Relaxed structures from a DFT study of RuO4 adsorbed on Ru(0001) precovered with 5.9 CH3 per nm²

They can include metastable forms and reference structures, such as a clean host or a free molecule. Learned potentials proposed many of the starting structures, and made any amorphous part.

A slab (C6H18O4Ru65, net moment 0.1 μB), relaxed in rev-vdW-DF2 with the first 32 atoms held:
93
Lattice="10.8425 0 0 -5.4212 9.3898 0 0 0 22.5" pbc="T T F"
Ru 0 1.565 6
Ru 2.711 1.565 6
Ru 5.421 1.565 6
Ru 8.132 1.565 6
Ru -1.355 3.912 6
Ru 1.355 3.912 6
Ru 4.066 3.912 6
Ru 6.777 3.912 6
Ru -2.711 6.26 6
Ru 0 6.26 6
Ru 2.711 6.26 6
Ru 5.421 6.26 6
Ru -4.066 8.607 6
Ru -1.355 8.607 6
Ru 1.355 8.607 6
Ru 4.066 8.607 6
Ru 1.355 0.783 8.138
Ru 4.066 0.783 8.138
Ru 6.777 0.783 8.138
Ru 9.487 0.783 8.138
Ru 0 3.13 8.138
Ru 2.711 3.13 8.138
Ru 5.421 3.13 8.138
Ru 8.132 3.13 8.138
Ru -1.355 5.477 8.138
Ru 1.355 5.477 8.138
Ru 4.066 5.477 8.138
Ru 6.777 5.477 8.138
Ru -2.711 7.825 8.138
Ru 0 7.825 8.138
Ru 2.711 7.825 8.138
Ru 5.421 7.825 8.138
Ru 8.127 1.572 10.237
Ru 4.078 3.926 10.243
Ru 0.002 6.257 10.238
Ru 4.08 8.602 10.236
Ru -0.003 1.564 10.288
Ru 2.691 1.56 10.274
Ru 5.448 1.571 10.256
Ru -1.362 3.884 10.299
Ru 1.349 3.91 10.264
Ru 6.802 3.912 10.262
Ru 2.736 6.248 10.268
Ru -2.703 6.266 10.272
Ru 5.436 6.263 10.272
Ru -4.052 8.614 10.287
Ru -1.357 8.608 10.252
Ru 1.363 8.618 10.269
Ru 4.079 0.834 12.293
Ru 5.37 3.115 12.307
Ru 2.787 3.167 12.299
Ru -1.302 5.504 12.314
Ru 1.347 5.513 12.304
Ru 6.8 5.455 12.326
Ru 0.004 7.787 12.31
Ru 2.707 7.821 12.291
Ru 1.487 0.737 12.439
Ru 6.718 0.705 12.354
Ru 9.334 0.734 12.416
Ru 0.051 3.253 12.416
Ru 4.069 5.52 12.36
Ru -2.701 7.802 12.377
Ru 5.396 7.909 12.357
Ru 8.143 3.185 12.538
O 8.769 1.876 13.995
C 4.06 2.437 14.037
O 4.597 8.908 13.956
C 0.109 6.247 14.065
Ru -0.105 1.49 14.28
C 7.471 4.294 14.269
H 6.857 5.26 14.291
O 1.642 0.854 14.384
H 4.014 1.398 14.442
H 3.118 2.919 14.416
O 0.259 3.323 14.364
H 1.034 5.741 14.441
C 6.512 0.278 14.461
H -0.718 5.646 14.496
C 3.841 5.851 14.472
H 0.076 7.243 14.549
C -2.801 7.673 14.522
H 4.895 2.953 14.558
H 3.494 6.864 14.737
H 6.864 3.577 14.84
H 1.917 9.032 14.819
H 0.133 9.252 14.805
H 6.645 1.279 14.895
H -2.471 4.53 14.855
H 3.144 5.113 14.894
H 4.829 5.72 14.94
H -2.402 6.734 14.92
H -3.839 7.799 14.86
H -2.215 8.514 14.917

A slab (C6H18O4Ru65), relaxed in rev-vdW-DF2 with the first 32 atoms held:
93
Lattice="10.8425 0 0 -5.4212 9.3898 0 0 0 22.5" pbc="T T F"
Ru 0 1.565 6
Ru 2.711 1.565 6
Ru 5.421 1.565 6
Ru 8.132 1.565 6
Ru -1.355 3.912 6
Ru 1.355 3.912 6
Ru 4.066 3.912 6
Ru 6.777 3.912 6
Ru -2.711 6.26 6
Ru 0 6.26 6
Ru 2.711 6.26 6
Ru 5.421 6.26 6
Ru -4.066 8.607 6
Ru -1.355 8.607 6
Ru 1.355 8.607 6
Ru 4.066 8.607 6
Ru 1.355 0.783 8.138
Ru 4.066 0.783 8.138
Ru 6.777 0.783 8.138
Ru 9.487 0.783 8.138
Ru 0 3.13 8.138
Ru 2.711 3.13 8.138
Ru 5.421 3.13 8.138
Ru 8.132 3.13 8.138
Ru -1.355 5.477 8.138
Ru 1.355 5.477 8.138
Ru 4.066 5.477 8.138
Ru 6.777 5.477 8.138
Ru -2.711 7.825 8.138
Ru 0 7.825 8.138
Ru 2.711 7.825 8.138
Ru 5.421 7.825 8.138
Ru 2.698 1.566 10.25
Ru 8.149 1.563 10.233
Ru 0 6.261 10.25
Ru -1.365 8.604 10.25
Ru -0.013 1.566 10.284
Ru 5.429 1.589 10.267
Ru -1.351 3.897 10.307
Ru 1.354 3.907 10.277
Ru 4.086 3.908 10.267
Ru 6.792 3.901 10.283
Ru -2.706 6.278 10.264
Ru 2.716 6.273 10.259
Ru 5.433 6.265 10.266
Ru -4.062 8.607 10.265
Ru 1.373 8.602 10.263
Ru 4.072 8.59 10.254
Ru 4.1 0.776 12.297
Ru 6.742 0.767 12.305
Ru 2.755 3.205 12.327
Ru -1.372 5.517 12.317
Ru 1.4 5.492 12.309
Ru 4.047 5.479 12.314
Ru 6.805 5.479 12.314
Ru -0.014 7.87 12.307
Ru 9.372 0.698 12.429
Ru 1.486 0.792 12.393
Ru 5.423 3.139 12.385
Ru 0.033 3.306 12.427
Ru -2.738 7.849 12.377
Ru 2.672 7.817 12.374
Ru 5.412 7.927 12.377
Ru 8.163 3.191 12.466
O 8.664 1.792 13.942
C 5.336 0.006 14.024
C 2.706 4.694 14.031
O 4.945 9.045 14.028
C -2.695 4.678 14.06
O 1.809 1.346 14.253
Ru -0.068 1.594 14.262
H -1.782 5.312 14.304
H 7.248 5.321 14.317
H 4.423 0.507 14.435
O 0.013 3.477 14.377
H 1.796 5.22 14.42
H -0.125 8.35 14.422
H 6.209 0.491 14.508
C 5.424 3.124 14.529
H 2.676 3.691 14.515
H 3.589 5.234 14.454
C -2.89 7.828 14.517
C 2.554 7.797 14.516
H 8.172 3.906 14.845
H 4.525 2.625 14.919
H 6.315 2.593 14.895
H 5.445 4.151 14.921
H -2.044 7.268 14.94
H 1.668 7.275 14.906
H 3.465 7.306 14.884
H -3.832 7.372 14.858
H 2.566 8.833 14.878
H -2.875 8.862 14.884

A slab (C6H18O4Ru65), relaxed in rev-vdW-DF2 with the first 32 atoms held:
93
Lattice="10.8425 0 0 -5.4212 9.3898 0 0 0 22.5" pbc="T T F"
Ru 0 1.565 6
Ru 2.711 1.565 6
Ru 5.421 1.565 6
Ru 8.132 1.565 6
Ru -1.355 3.912 6
Ru 1.355 3.912 6
Ru 4.066 3.912 6
Ru 6.777 3.912 6
Ru -2.711 6.26 6
Ru 0 6.26 6
Ru 2.711 6.26 6
Ru 5.421 6.26 6
Ru -4.066 8.607 6
Ru -1.355 8.607 6
Ru 1.355 8.607 6
Ru 4.066 8.607 6
Ru 1.355 0.783 8.138
Ru 4.066 0.783 8.138
Ru 6.777 0.783 8.138
Ru 9.487 0.783 8.138
Ru 0 3.13 8.138
Ru 2.711 3.13 8.138
Ru 5.421 3.13 8.138
Ru 8.132 3.13 8.138
Ru -1.355 5.477 8.138
Ru 1.355 5.477 8.138
Ru 4.066 5.477 8.138
Ru 6.777 5.477 8.138
Ru -2.711 7.825 8.138
Ru 0 7.825 8.138
Ru 2.711 7.825 8.138
Ru 5.421 7.825 8.138
Ru 8.134 1.565 10.236
Ru -1.362 8.611 10.249
Ru 4.08 8.604 10.243
Ru -0.004 1.564 10.288
Ru 2.698 1.563 10.273
Ru 5.453 1.567 10.262
Ru -1.356 3.885 10.302
Ru 1.347 3.904 10.254
Ru 4.074 3.932 10.25
Ru 6.804 3.911 10.26
Ru 2.733 6.247 10.267
Ru -2.704 6.276 10.272
Ru 0 6.251 10.253
Ru 5.433 6.266 10.275
Ru -4.055 8.617 10.285
Ru 1.369 8.619 10.264
Ru 4.086 0.84 12.295
Ru 5.379 3.121 12.304
Ru 2.792 3.163 12.302
Ru -1.343 5.481 12.298
Ru 1.36 5.526 12.303
Ru 6.808 5.465 12.316
Ru 0.025 7.803 12.292
Ru 2.678 7.799 12.312
Ru 1.507 0.728 12.438
Ru 6.729 0.75 12.364
Ru 9.339 0.732 12.443
Ru 0.066 3.275 12.418
Ru 4.118 5.511 12.376
Ru -2.653 7.812 12.361
Ru 5.395 7.904 12.367
Ru 8.176 3.173 12.514
O 8.84 1.906 14.013
C 4.031 2.439 14.03
O 4.634 8.931 13.973
C 1.297 6.916 14.054
C 7.721 4.428 14.218
Ru -0.045 1.517 14.278
H 7.049 5.351 14.279
O 1.662 0.78 14.395
H 3.113 2.95 14.429
O 0.321 3.357 14.363
C 6.521 0.604 14.5
H 3.982 1.41 14.453
H 4.896 2.95 14.509
C 4.206 5.644 14.521
H 1.258 5.874 14.466
H 0.394 7.426 14.46
H 2.177 7.407 14.521
C -2.374 7.626 14.484
H -2.18 4.74 14.703
H -1.737 6.791 14.816
H 5.618 0.088 14.854
H 7.415 0.092 14.877
H 6.528 1.626 14.899
H 7.23 3.691 14.872
H 5.069 5.098 14.926
H 3.293 5.186 14.928
H 4.275 6.689 14.855
H -3.383 7.502 14.906
H -1.959 8.566 14.871

A slab (C6H18O4Ru65), relaxed in rev-vdW-DF2 with the first 32 atoms held:
93
Lattice="10.8425 0 0 -5.4212 9.3898 0 0 0 22.5" pbc="T T F"
Ru 0 1.565 6
Ru 2.711 1.565 6
Ru 5.421 1.565 6
Ru 8.132 1.565 6
Ru -1.355 3.912 6
Ru 1.355 3.912 6
Ru 4.066 3.912 6
Ru 6.777 3.912 6
Ru -2.711 6.26 6
Ru 0 6.26 6
Ru 2.711 6.26 6
Ru 5.421 6.26 6
Ru -4.066 8.607 6
Ru -1.355 8.607 6
Ru 1.355 8.607 6
Ru 4.066 8.607 6
Ru 1.355 0.783 8.138
Ru 4.066 0.783 8.138
Ru 6.777 0.783 8.138
Ru 9.487 0.783 8.138
Ru 0 3.13 8.138
Ru 2.711 3.13 8.138
Ru 5.421 3.13 8.138
Ru 8.132 3.13 8.138
Ru -1.355 5.477 8.138
Ru 1.355 5.477 8.138
Ru 4.066 5.477 8.138
Ru 6.777 5.477 8.138
Ru -2.711 7.825 8.138
Ru 0 7.825 8.138
Ru 2.711 7.825 8.138
Ru 5.421 7.825 8.138
Ru 1.365 3.918 10.225
Ru 4.085 3.92 10.248
Ru 5.432 6.243 10.247
Ru 4.069 8.607 10.236
Ru -0.018 1.552 10.303
Ru 2.725 1.566 10.281
Ru 5.416 1.576 10.277
Ru 8.142 1.555 10.279
Ru -1.353 3.92 10.267
Ru 6.772 3.913 10.271
Ru -2.703 6.247 10.259
Ru -0.014 6.26 10.252
Ru 2.73 6.268 10.258
Ru -4.057 8.61 10.27
Ru -1.374 8.609 10.256
Ru 1.368 8.623 10.256
Ru 6.731 0.734 12.337
Ru 8.144 3.111 12.32
Ru 0.053 3.205 12.299
Ru 2.719 3.206 12.308
Ru 1.371 5.461 12.301
Ru 0.029 7.825 12.288
Ru 5.319 7.824 12.347
Ru 2.667 7.854 12.319
Ru 4.017 0.711 12.38
Ru 1.355 1.012 12.395
Ru 5.424 3.121 12.366
Ru -1.323 5.476 12.38
Ru 4.085 5.531 12.371
Ru 6.771 5.562 12.361
Ru 9.458 0.845 12.532
Ru -2.614 7.739 12.48
C 1.494 4.034 14.036
O -3.713 6.773 13.989
O 4.739 8.787 13.976
O -2.044 8.938 14.016
C 1.264 8.563 14.091
Ru -4.088 8.763 14.214
O 1.279 1.248 14.346
C 8.937 2.014 14.264
H 8.31 2.97 14.295
H 2.401 3.488 14.406
H 6.57 0.198 14.51
C 5.488 2.883 14.503
H 0.639 3.484 14.475
H 1.527 5.045 14.503
C -1.346 5.51 14.532
C 4.123 5.808 14.503
H 0.388 7.999 14.49
H 2.174 8.132 14.56
H -0.973 2.268 14.787
H 5.141 6.044 14.837
H 3.463 6.62 14.837
H 8.367 1.306 14.884
H 6.185 2.11 14.853
H 4.486 2.623 14.877
H 5.803 3.847 14.925
H -2.315 5.114 14.863
H -1.286 6.553 14.876
H -0.541 4.929 14.991
H 3.803 4.869 14.969

A slab (C6H18O4Ru65), relaxed in rev-vdW-DF2 with the first 32 atoms held:
93
Lattice="10.8425 0 0 -5.4212 9.3898 0 0 0 22.5" pbc="T T F"
Ru 0 1.565 6
Ru 2.711 1.565 6
Ru 5.421 1.565 6
Ru 8.132 1.565 6
Ru -1.355 3.912 6
Ru 1.355 3.912 6
Ru 4.066 3.912 6
Ru 6.777 3.912 6
Ru -2.711 6.26 6
Ru 0 6.26 6
Ru 2.711 6.26 6
Ru 5.421 6.26 6
Ru -4.066 8.607 6
Ru -1.355 8.607 6
Ru 1.355 8.607 6
Ru 4.066 8.607 6
Ru 1.355 0.783 8.138
Ru 4.066 0.783 8.138
Ru 6.777 0.783 8.138
Ru 9.487 0.783 8.138
Ru 0 3.13 8.138
Ru 2.711 3.13 8.138
Ru 5.421 3.13 8.138
Ru 8.132 3.13 8.138
Ru -1.355 5.477 8.138
Ru 1.355 5.477 8.138
Ru 4.066 5.477 8.138
Ru 6.777 5.477 8.138
Ru -2.711 7.825 8.138
Ru 0 7.825 8.138
Ru 2.711 7.825 8.138
Ru 5.421 7.825 8.138
Ru 2.717 1.573 10.242
Ru -4.067 8.591 10.244
Ru -1.346 8.597 10.248
Ru 4.053 8.602 10.248
Ru 8.151 1.541 10.278
Ru -0.014 1.562 10.265
Ru 5.427 1.571 10.256
Ru -1.343 3.917 10.262
Ru 1.37 3.913 10.28
Ru 4.068 3.911 10.262
Ru 6.769 3.931 10.298
Ru -2.719 6.242 10.262
Ru 0.011 6.256 10.279
Ru 2.697 6.254 10.261
Ru 5.429 6.256 10.275
Ru 1.357 8.592 10.283
Ru 4.012 0.747 12.302
Ru 1.407 0.773 12.299
Ru 6.745 0.791 12.333
Ru 0.008 3.135 12.327
Ru 8.171 3.106 12.279
Ru -1.361 5.473 12.331
Ru -2.717 7.87 12.299
Ru 9.494 0.85 12.404
Ru 5.444 3.039 12.352
Ru 2.721 3.114 12.372
Ru 1.289 5.431 12.354
Ru 4.176 5.401 12.403
Ru 0.002 7.837 12.367
Ru 2.689 7.886 12.393
Ru 5.463 7.868 12.359
Ru 6.805 5.447 12.544
O 2.681 6.213 13.517
O 4.083 8.52 13.804
C 2.693 0.011 14.025
C -1.139 2.235 14.124
O 5.379 5.398 14.091
C 6.069 2.107 14.228
H 6.702 1.166 14.346
H -0.274 2.943 14.345
C -2.647 5.425 14.25
H -1.495 5.371 14.275
H 1.76 0.511 14.408
H 3.542 0.546 14.507
H 8.806 2.758 14.51
C 2.652 3.339 14.512
C 0.11 7.822 14.517
H -2.753 8.385 14.48
H 9.881 1.379 14.799
H 5.147 1.896 14.788
H 6.639 2.876 14.77
H 2.017 4.189 14.803
H 7.898 4.547 14.841
H -2.88 6.322 14.841
Ru 5.134 7.158 14.759
H 3.665 3.538 14.891
H -0.785 7.339 14.933
H 0.997 7.268 14.853
H 0.164 8.842 14.923
H 2.253 2.433 14.99
O 6.061 7.691 16.065
